DFT results

At the rev-vdW-DF2//r2SCAN+rVV10 level, the etch step (*O)SiF3 + HF(g) + HF(g) → *OH + HF(g) + SiF4(g) (HF breaking the last Si-O back bond, with a second HF as the proton's relay; once the site has reacted with 2 HF) on amorphous SiO2 with a surface concentration of 1.4 free –OH sites/nm² (at the Si atom initially coordinated to three F at 1.56, 1.57 and 1.58 Å and one O at 1.59 Å, breaking the 1.59 Å bond, 1.45 nm² supercell) (remark: not checked against measurements; one patch of a glass that a learned potential made; one site of one small amorphous model; the surface is metastable, as it has a lower form) shows a co-adsorption energy of the two reactant molecules (negative if bound) of -1.21 eV, an E_rxn (non-interacting products minus non-interacting reactants) of -0.07 eV, an energy of the separated products relative to the separated reactants for the best site found of -0.15 eV, a reaction energy from separated reactants to adsorbed products of -0.93 eV and an energy to remove the two co-adsorbed product molecules to the gas phase of 0.87 eV.